Computed values

Within MACE-MPA-0 (machine-learned potential), the neutral point defect V_Na in orthorhombic NaIO3 (sodium iodate) in Pnma, orthorhombic (relative to the pure elements, supercell of 40 atoms) is found to have a formation energy of 4.04 eV.
The neutral point defect V_Al (site 1 of 4) in triclinic Ti3Al7 in P-1, triclinic (in the aluminum-rich limit, using a cell of 30 atoms) was studied in PET-MAD-S 1.6 (machine-learned potential), where its formation energy equals 1.82 eV.